DFT (r2SCAN) gives GaBF4 (space group I-42m) a lowest zone-center optical phonon frequency (negative if imaginary) of -44.77 cm-1.